Compound; Symmetry; Case; Functional; Remark; Result
CePd2Si2; I4/mmm, no. 139; Al substitutional on Si (Al_Si), -1.6% (001) epitaxial strain, dopant fraction 1/10; SevenNet-l3i5 (machine-learned potential); -; substitution energy 0.4 eV
diaspore (HAlO2); Pnma; (110) surface, 5.5 Å film; PBE; -; "z_max − z_min of the slab's atomic positions 8.447 Å; separation of the closest pair of atoms 0.982 Å"
matlockite-type PbFBr (100); -; 10.4 Å thick layer; PBEsol; -; "mean nearest-neighbour distance 2.611 Å; z_max − z_min of the slab's atomic positions 8.481 Å; separation of the closest pair of atoms 2.268 Å"
ZrN; P63/mmc; under +1.5% of biaxial strain in the (0001) plane; PBEsol; -; electronic density of states near the Fermi level (within about 0.4 eV) 0.254 states/eV per atom
SiGe; P1, no. 1; neutral Ge-on-Si antisite (Ge_Si) (site 6 of 6), germanium-rich, 48 atoms/cell; r²SCAN; -; E_f 0.0 eV
beta-Y2Si2O7; C2/m, no. 12; -; PBE; doubtful: it includes the strain energy of another functional's geometry; formation energy per atom -3.2 eV/atom
HAl5O8; P63mc, no. 186; Ge substitutional on Al (Ge_Al) (site 1 of 3), substitution level 1/10; r2SCAN+rVV10; -; "total spin magnetic moment of the cell 0.938 μ_B; highest spin magnetic moment among all atomic sites 0.176 μ_B"
Hf3ZrO8; I-42m; neutral O vacancy (next to 2 Hf), 24-atom cell, from the pure elements; LAK; doubtful: it includes the strain energy of another functional's geometry; E_f 6.6 eV